Simulation summary

Within harmonic transition-state theory on RPBE//rev-vdW-DF2, RuH* → Ru* + H* on Ru(0001) is found to have a log10 of the forward rate constant in s⁻¹ (200 °C) of 11.7, a log10 of the forward rate constant in s⁻¹ (300 °C) of 12.0, a log10 of the forward rate constant in s⁻¹ (400 °C) of 12.2 and a log10 of the backward rate constant in s⁻¹ (300 °C, per site at unit coverages) of 10.3. Within r2SCAN+rVV10//rev-vdW-DF2, the reaction Rh(C2H4)2(Cp)* → Rh(cyclo[CCHCHCHCH])(C2H4)2* + H* on Rh(111) precovered with 5.1 H per nm² (lateral cell area: 1.57 nm²) (remark: the same calculation in rev-vdW-DF2 missed its lab check on clean surfaces' barriers; any barrier to entering the layer is left out; the slab's lower magnetic state isn't used) is found to have an energy of the transition state relative to the gas-phase reactant of -1.12 eV. the Ir(CO)$_{3}$/Ir(211) adsorption system was studied in rev-vdW-DF2, where its net Bader charge on the adsorbate equals -0.23 e, its work function change on adsorption (one adsorbate per 1.09 nm²) equals 0.56 eV and its highest harmonic wavenumber of the adsorbate equals 2008 cm-1. Within DFT (r2SCAN), the Ru-S pair (Ru on Cu's site and S on Cu's site) in Cu in Fm-3m (108-site supercell, 2.30 Å apart, on lattice sites 2.53 Å apart, sharing 4 host neighbours) is found to have a change in the relaxation volume on pairing of -0.2 Å³, a largest displacement of a host atom of 0.12 Å, a Bader charge of Ru of -0.15 e, a shortest Ru-Cu distance of 2.56 Å, a displacement of Ru off the lattice site of 0.06 Å and a Bader charge of S of -0.69 e. The silicon–vacancy complex (Si$_\text{Ga}$–V$_\text{Zn}$) in InGaZnO$_{4}$ in P2/m (no cation disorder, lowest-energy defect geometry at each charge) was studied in DFT (r2SCAN) (remark: not checked against measurements), where its lowest principal value of the elastic dipole (positive if it expands the crystal) (charge -1, Fermi level at the valence band top) equals -6.4 eV, its middle principal value of the elastic dipole (positive if it expands the crystal) (charge -1, Fermi level at the valence band top) equals -5.4 eV and its highest principal value of the elastic dipole (positive if it expands the crystal) (charge -1, Fermi level at the valence band top) equals -2.6 eV. Within DFT (r2SCAN), Mo on the Si site at the (110) twin boundary in MnP-type NiSi (number of solute atoms per unit GB area = 2.94 nm⁻²) is found to have a shortest Mo-Si distance of 2.38 Å, a shortest Mo-Ni distance of 2.48 Å, a Bader charge of the Mo solute of 0.57 e and an expansion normal to the boundary, relative to the clean one of 0.11 Å. Within DFT (r2SCAN), substitutional hafnium (Hf$_\text{Ge}$) in diamond-cubic Ge in Fd-3m (charge state 0, optimized geometry with off-center Hf, similar to an interstitial-vacancy complex) (remark: rough, as its electronic state depends on the k-points) is found to have a displacement of Hf from the lattice site of 2.19 Å. Within r2SCAN+rVV10//rev-vdW-DF2, the cyclo-CH(O)CH$_{2}$CH$_{2}$CHCHCH adsorption structure on Mo(110) (remark: the same calculation in rev-vdW-DF2 missed its lab check) is found to have a formation energy (against H2O(g), CH4(g) and H2(g)) of 3.86 eV. Within B3LYP-D4/C-PCM with 12 explicit outer waters, [Ru(C$_{3}$H$_{3}$NS)(H$_{2}$O)$_{5}$]³⁺ dissolved in water (octahedral, doublet, ligand bound by 1 ring N; ligand, in any protonation state: thiazole) is found to have a mean bond length from Ru to the ligand's ring N of 2.043 Å, a mean bond length from Ru to water of 2.062 Å, a number of hydrogen bonds donated to the outer waters of 10 and a number of hydrogen bonds accepted from the outer waters of 0.00. Within scalar-relativistic ωB97M-V, a free pair of neutral niobium and molybdenum atoms (lowest electronic state found, classical scattering, repulsive part of the potential, vs. center-of-mass energy) (remark: not checked against measurements) is found to have a momentum-transfer cross section (at 100 eV) of 4.36 Å², a momentum-transfer cross section (at 300 eV) of 2.97 Å², a momentum-transfer cross section (at 1000 eV) of 1.72 Å² and a momentum-transfer cross section (at 3000 eV) of 0.904 Å². Within r2SCAN ΔSCF, an In atom (with a share of the trapped electrons; neighbours O at 2.15, 2.18, 2.19, 2.24 and 2.41 Å; nearest metal Ga at 2.73 Å; 1.94 Å from the defect) at an O vacancy (charge 0; the missing O was bonded to 1 In and 2 Ga; nearest metals Ga at 1.2 Å, In at 1.9 Å, Ga at 2.1 Å, Ga at 3.3 Å and Zn at 3.4 Å) in amorphous oxide with a metal composition of In:Ga:Zn = 2:1:2 (remark: not checked against measurements; a learned potential made the glass; it may ionize in a larger cell) is found to have a core-level In 3d binding-energy shift (relative to its element's mean in the defect-free film) of -0.57 eV. wurtzite AlN with Ca on 8.33% of the cation sites and Zr on 8.33% of the cation sites (stress-free, one quasi-random Al40Ca4Zr4N48 cell) was studied in DFT-PBEsol (remark: the same calculation in r2SCAN+rVV10 missed its lab check), where its electromechanical coupling kt² equals 10.7 %. gaseous CHClI2 (name: chlorodiiodomethane) was studied in CCSD(T)//ωB97X-D3(BJ), where its vertical ionization energy equals 9.36 eV. Within DFT (r2SCAN), bcc Mo(110) under a thin melt-quenched Ta layer (layer of 28 atoms per nm², mean of 2 samples, 112 Å² surface cell) (remark: not checked against measurements; a learned potential made the layer; so thin a layer can crystallize, which makes the result depend on the cell; the samples are probably one ordered structure) is found to have a fraction of reflected electrons that keep their in-plane wavevector of 1 and a fraction of electrons reflected into another band of 0.05. Within RPBE//r2SCAN+rVV10, the reaction HfH* + F* + SiH4(g) → HfH2* + SiH3F(g) at a top Hf atom (originally bonded to already come out onto the surface, 6.3 Å from its site, and has 6 F) on fluorine-terminated m-HfO$_{2}$(-111) with a F surface density of 18.3 nm⁻² (with surface reconstruction, 1.31 nm² surface cell) (remark: not checked against measurements; the surface has many rebuilt forms, and lower ones may exist; the surface is metastable, as it has a lower form) is found to have a reaction energy of the ligand's uptake of 0.59 eV. An In atom (with a share of the trapped electrons; neighbours O at 2.21, 2.26, 2.31 and 2.65 Å; nearest metal Zn at 2.97 Å; 2.1 Å from the defect) at an O vacancy holding one H (charge -1; as H on metal; the missing O was bonded to 1 In, 1 Ga and 1 Zn; nearest metals Ga at 2.0 Å, In at 2.1 Å, Zn at 2.4 Å, In at 3.2 Å and Zn at 3.5 Å) in amorphous oxide with a metal composition of In:Ga:Zn = 1:1:4 was studied in HSE06 on r2SCAN geometries (remark: such values missed their lab check, which had only other elements; a learned potential made the glass; it may ionize in a larger cell; metals trap two of the electrons, and in HSE06 such forms are almost never as stable as charge +1), where its quadrupole coupling C_Q of ¹¹⁵In equals -231 MHz and its field-gradient asymmetry η equals 0.79. the aqueous cleavage of the Ge-H bond of GeH(GeH3)2-H (a cluster model of germanium) by F⁻ (6 further explicit waters, etchant at 1 mol/L, direct path with no adduct) was studied in ωB97M-V/C-PCM//B3LYP-D4 (remark: this method missed its lab check), where its Gibbs energy of the reactant complex relative to the separated reactants (25 °C) equals 43.7 kJ/mol, its Gibbs energy of the transition state relative to the separated reactants (Ge-F forms, Ge-H breaks and H transfer, 25 °C) equals 167.4 kJ/mol and its Gibbs energy of the product complex relative to the separated reactants (25 °C) equals 43.0 kJ/mol. Within LAK on r2SCAN geometries, an O atom (bonded to 4 In at 2.10 to 2.25 Å) in a-InZnO (In:Zn = 2:1) (defect-free, melt-quenched sample 1) (remark: such values missed their lab check; a learned potential made the glass) is found to have a quadrupole coupling C_Q of ¹⁷O of 2.27 MHz. Within DFT (r2SCAN), a Zn atom (bonded to 4 O; to 5 O without the defect; 1.91 Å from the defect) at an O vacancy (charge 0; the missing O was bonded to 1 In and 3 Zn; nearest metals Zn at 1.4 Å, Zn at 1.8 Å, Zn at 1.9 Å, In at 2.3 Å and Zn at 3.0 Å) in a-InZnO (In:Zn = 1:1) (remark: such values missed their lab check; a learned potential made the glass) is found to have a quadrupole coupling C_Q of ⁶⁷Zn of 7.0 MHz and a field-gradient asymmetry η of 0.67. the gas-phase dissociative electron attachment e⁻ + InMe(PH3) → In(PH3) + CH3⁻ was studied in ωB97M-V//ωB97X-D3(BJ) (remark: not checked against measurements), where its thermochemical threshold energy at 0 K equals 2.28 eV. solid Ti(C15H28N3)(NMe2)3 (C15H28N3 has SMILES CN(C)C(=NC1CCCCC1)[N-]C1CCCCC1) (molecular crystal, space group P21/c, 4 formula units per primitive cell) was studied in PBE0-D4//rev-vdW-DF2 (remark: the same calculation in rev-vdW-DF2 missed its lab check on differences between like compounds), where its static sublimation energy (no vibrations) equals 114.8 kJ/mol, its sublimation enthalpy at 298 K equals 111.2 kJ/mol and its D4 dispersion part of the static sublimation energy equals 139.7 kJ/mol. The boron–hydrogen complex (B$_\text{In}$–H$_\text{i}$) in zinc-blende InP (ground-state configuration in each charge state) was studied in hybrid DFT (HSE06), where its relaxation volume (charge -1, Fermi level at the valence band top) equals -25.4 Å³, its relaxation volume (charge -1, Fermi level at the conduction band bottom) equals -39.6 Å³, its slope of the formation energy with tensile biaxial strain in the (001) plane (charge -1, Fermi level at the valence band top) equals 102 meV/%, its slope of the formation energy with tensile strain under uniaxial stress along [110] (charge -1, Fermi level at the valence band top, minimum over orientations) equals 15 meV/% and its slope of the formation energy with tensile strain under uniaxial stress along [110] (charge -1, Fermi level at the valence band top, maximum over orientations) equals 86 meV/%. Within hybrid DFT (HSE06), In_Sn in free-standing puckered monolayer SnS (remark: such sites, shapes and spins missed their lab check) is found to have a net spin moment (charge +1) of 0.0 μB, a distance from the In atom to its nearest neighbour, S (charge +1) of 2.47 Å, a Bader charge of the In atom (charge +1) of 1.35 e, a net spin moment (charge 0) of 1 μB, a distance from the In atom to its nearest neighbour, S (charge 0) of 2.55 Å and a Bader charge of the In atom (charge 0) of 0.98 e. The reaction Ru(cymene)(chd) → Ru(cymene)* + chd* (with further changes of bonds; Ru(cymene)(chd) = (1,3-cyclohexadiene)(p-cymene)ruthenium) on bare C54-phase TiSi$_{2}$(001) (slab cell with a surface area of 1.57 nm²) was studied in optB88-vdW//r2SCAN+rVV10 (remark: r2SCAN+rVV10 missed its lab check on barriers; a higher saddle may lie on the way; the slab has a lower form), where its transition-state energy (relative to the separated reactants) equals -2.46 eV.